zinc-blende GaSb in F-43m, interstitial Cu by DD-RSH-CAM → nearest-neighbor Cu-Ga distance (charge state +1) 2.58 angstrom